Computed values

According to PBEsol, LiPr$_{2}$Ir$_{2}$ (space group Immm) has a theoretical density of 10.66 g/cm3, an energy relative to the most stable decomposition products of 8 meV/atom and a total DOS at the Fermi energy of 0.54 per eV per atom.

At the HSEsol level, sulvanite-type Cu$_{3}$TaS$_{4}$ (space group P-43m) shows a magnetic moment per atom of 0.0 μB per atom.

According to r²SCAN, a dilute S solute in Nb4AlC3 (space group P63/mmc) has a C-site substitutional solution enthalpy of S of 0.22 eV, a solution energy of S on the C site at saturation of 2.17 eV and a ΔV per S-for-C substitution of 10.9 Å3.

At the r2SCAN0 level, Ba$_{7}$PbAl$_{16}$O$_{32}$ (space group P3) shows a static dielectric constant κ of 12.

According to r2SCAN+rVV10, the ZnAlSbTe (11-20) surface (space group R3m) has an ionization energy (IE) calculated with a semilocal XC functional of 5.15 eV and an electron affinity at the semilocal level of 3.52 eV.

At the r2SCAN+rVV10 level, a neutral In monovacancy in Ba$_{3}$In$_{4}$Bi$_{4}$ (space group Immm) (In-rich) shows a formation energy of 0.3 eV.

At the r2SCAN, against HSE06's band edges level, a K dopant on an Al site in CuCdAlS$_{3}$ (space group Cm) shows a defect-related photoluminescence (PL) peak energy of 1.01 eV and a classical capture barrier of 2.13 eV.

According to r²SCAN, the Y$_{3}$InO (111) surface (space group Pm-3m) has a specific surface energy of 1.1 J/m2.

According to r²SCAN, YFeSi2 (space group P21/m) has a highest magnetic moment on any atom of 0.84 μ_B, a saturation magnetization of 0.00 T, a spin polarization ratio at the Fermi energy (absolute value) of 0.00 % and an E(lowest non-FM order) − E(FM) of -5 meV per magnetic atom.

At the revTPSS level, CrCu$_{63}$ (space group Fm-3m) shows an atomic volume of 11 Å³/atom.

At the optB86b-vdW level, hexagonal GeSb4Te7 (space group P-3m1) shows an atomic volume of 32 Å³/atom.

According to a search for surface states (r2SCAN), CaAl2Si2-type BaMg$_{2}$As$_{2}$ (face: (1 0 1), atoms: as cut) has a calculated part of the energy gap E$_{g}$ taken up by surface states of 0.04 eV, a calculated in-gap extent of occupied surface states above the bulk VBM of 0.04 eV and a calculated energy depth to which empty surface states extend into the bandgap of 0.00 eV.